## ThZn3 [P63/mmc]
r2SCAN results
ρ: 8.94 g/cm^3
cohesive energy (E_coh): 2.87 eV atom⁻¹
DOS at the Fermi level: 0.56 per eV per atom

## cubic antiperovskite Ba3SnO
r2SCAN results
ρ: 5.54 g/cm^3
cohesive energy (E_coh): 4.05 eV atom⁻¹
DOS at the Fermi level: 0.02 per eV per atom

## SnO [Cmce]
r2SCAN+rVV10 results
ρ: 6.33 g/cm^3
formation energy ΔE_cp relative to the most competing phases: 191 meV/atom
cohesive energy (E_coh): 4.43 eV atom⁻¹
measured: SnO (P4/nmm): cohesive energy = 4.3 eV per atom (heat of atomization of crystalline solid); SnO (tetragonal, P4/nmm): density = 6.446 g/cm³ (273 K)

## HfZr5N5 [C2/m]
r2SCAN results
ρ: 8.13 g/cm^3
formation energy ΔE_cp relative to the most competing phases: 15 meV/atom
cohesive energy (E_coh): 7.13 eV atom⁻¹
DOS at the Fermi level: 0.40 per eV per atom

## ZnMnO3 [R-3]
r2SCAN results
ρ: 5.74 g/cm^3
formation energy ΔE_cp relative to the most competing phases: 9 meV/atom
cohesive energy (E_coh): 4.51 eV atom⁻¹

## BiAlTeCl4 [I-4]
r2SCAN+rVV10 results
ρ: 3.93 g/cm^3
formation energy ΔE_cp relative to the most competing phases: 10 meV/atom
cohesive energy (E_coh): 3.36 eV atom⁻¹

## Tb5ZnTe4 [I4/m]
r2SCAN+rVV10 results
ρ: 7.98 g/cm^3
formation energy ΔE_cp relative to the most competing phases: 17 meV/atom
DOS at the Fermi level: 0.33 per eV per atom

## ScHfGe4 [Amm2]
r2SCAN results
ρ: 7.88 g/cm^3
formation energy ΔE_cp relative to the most competing phases: -7 meV/atom
cohesive energy (E_coh): 4.87 eV atom⁻¹
DOS at the Fermi level: 0.26 per eV per atom